Ba16NiZn2Si29 (No. 25), wavelength: 633, thickness: 10
functional: r2SCAN+rVV10
smallest principal value of ħω_p: 1.45 eV
second-highest principal plasma energy divided by the highest: 0.54
reflectance R at λ = 633 nm: 42 %
Q_LSP (−ε′/ε″) at 633 nm: 0.10
L*: 65
redness (a*): 7

Na2Zn11Al6 (No. 166), wavelength: 633, thickness: 10
functional: DFT (PBEsol)
smallest principal value of ħω_p: 4.64 eV
second-highest principal plasma energy divided by the highest: 0.81
reflectance R at λ = 633 nm: 82 %
Q_LSP (−ε′/ε″) at 633 nm: 1.18
L*: 92
redness (a*): 0.00

CaHf3S6 (C2/m)
functional: r2SCAN+rVV10
smallest principal value of ħω_p: 1.52 eV
second-highest principal plasma energy divided by the highest: 1
solar absorptance of a flat surface: 61 %
daylight transmittance at a film thickness of 10 nm: 90 %
Q_LSP (−ε′/ε″) at 633 nm: 0.00
reflectance R at λ = 633 nm: 10 %

Li10Au3Ge3Te2 (No. 160), wavelength: 633, thickness: 10
functional: DFT (r2SCAN)
smallest principal value of ħω_p: 0.44 eV
second-highest principal plasma energy divided by the highest: 1
reflectance R at λ = 633 nm: 29 %
Q_LSP (−ε′/ε″) at 633 nm: 0.00
L*: 58
redness (a*): 3

NaBi3 (Pmmm)
functional: DFT (r2SCAN)
smallest principal value of ħω_p: 4.56 eV
second-highest principal plasma energy divided by the highest: 0.55
solar absorptance of a flat surface: 24 %
daylight transmittance at a film thickness of 10 nm: 25 %
Q_LSP (−ε′/ε″) at 633 nm: 0.81
reflectance R at λ = 633 nm: 73 %

Sr3DyO4 (C2/m)
functional: r2SCAN+rVV10
smallest principal value of ħω_p: 3.73 eV
second-highest principal plasma energy divided by the highest: 0.93
solar absorptance of a flat surface: 41 %
daylight transmittance at a film thickness of 10 nm: 97 %
Q_LSP (−ε′/ε″) at 633 nm: 2.55
reflectance R at λ = 633 nm: 69 %

Cu7S3Cl4 (No. 8)
functional: DFT (r2SCAN)
smallest principal value of ħω_p: 1.04 eV
second-highest principal plasma energy divided by the highest: 0.59
solar absorptance of a flat surface: 65 %
daylight transmittance at a film thickness of 200 nm: 12 %
Q_LSP (−ε′/ε″) at 555 nm: 0.00
reflectance R at λ = 555 nm: 6 %

Sr3LaFe2Mo2O12 (P-4), wavelength: 633, thickness: 10
functional: DFT (r2SCAN)
smallest principal value of ħω_p: 1.02 eV
second-highest principal plasma energy divided by the highest: 1
photon-energy span of the optically clear window above the lowest-lying plasmon mode: 1.07 eV
reflectance R at λ = 633 nm: 8 %
Q_LSP (−ε′/ε″) at 633 nm: 0.00
L*: 41

Li3CuS8 (R-3)
functional: DFT (r2SCAN)
smallest principal value of ħω_p: 3.24 eV
second-highest principal plasma energy divided by the highest: 1
solar absorptance of a flat surface: 55 %
daylight transmittance at a film thickness of 10 nm: 88 %
Q_LSP (−ε′/ε″) at 633 nm: 0.00
reflectance R at λ = 633 nm: 7 %

CuS2 (No. 58)
functional: DFT (r2SCAN)
smallest principal value of ħω_p: 4.42 eV
second-highest principal plasma energy divided by the highest: 0.85
solar absorptance of a flat surface: 49 %
daylight transmittance at a film thickness of 10 nm: 83 %
Q_LSP (−ε′/ε″) at 633 nm: 0.53
reflectance R at λ = 633 nm: 36 %

Sc4Si7 (P-6m2), wavelength: 633, thickness: 10
functional: DFT (PBEsol)
smallest principal value of ħω_p: 2.61 eV
second-highest principal plasma energy divided by the highest: 1
reflectance R at λ = 633 nm: 60 %
Q_LSP (−ε′/ε″) at 633 nm: 0.04
L*: 82
redness (a*): 0.00

Sc7Ti2TaN10 (No. 10)
functional: DFT (r2SCAN)
smallest principal value of ħω_p: 4.23 eV
second-highest principal plasma energy divided by the highest: 0.82
solar absorptance of a flat surface: 49 %
daylight transmittance at a film thickness of 200 nm: 9 %
Q_LSP (−ε′/ε″) at 555 nm: 0.00
reflectance R at λ = 555 nm: 8 %

Be5Si3 (Cmcm), wavelength: 633, thickness: 10
functional: DFT (r2SCAN)
smallest principal value of ħω_p: 2.68 eV
second-highest principal plasma energy divided by the highest: 0.85
reflectance R at λ = 633 nm: 43 %
Q_LSP (−ε′/ε″) at 633 nm: 0.00
L*: 72
redness (a*): 1

Co2Ti10N5TeI2 (P-4m2), wavelength: 555, thickness: 200
functional: DFT (r2SCAN)
smallest principal value of ħω_p: 0.02 eV
second-highest principal plasma energy divided by the highest: 1
reflectance R at λ = 555 nm: 32 %
Q_LSP (−ε′/ε″) at 555 nm: 0.00
L*: 64
redness (a*): 5

Sc15Ti16N32 (No. 115), wavelength: 633, thickness: 10
functional: DFT (r2SCAN)
smallest principal value of ħω_p: 3.14 eV
second-highest principal plasma energy divided by the highest: 1
photon-energy span of the optically clear window above the lowest-lying plasmon mode: 0.00 eV
reflectance R at λ = 633 nm: 8 %
Q_LSP (−ε′/ε″) at 633 nm: 0.00
L*: 49

U2Mo2C3 (No. 12), wavelength: 633, thickness: 10
functional: DFT (PBEsol)
smallest principal value of ħω_p: 1.93 eV
second-highest principal plasma energy divided by the highest: 0.89
reflectance R at λ = 633 nm: 56 %
Q_LSP (−ε′/ε″) at 633 nm: 0.00
L*: 79
redness (a*): 0.00